aqueous [Au(NH3)(H2O)3]³⁺, square planar, singlet; ωB97M-V/SMD//B3LYP-D4 with no outer waters; intrinsic atomic orbital partial charge on gold 1.56 e; intrinsic atomic orbital charge on the ammonia ligand 0.50 e; mean IAO partial charge on the H₂O ligands 0.31 e; IAO charge on the most positive H 0.483 e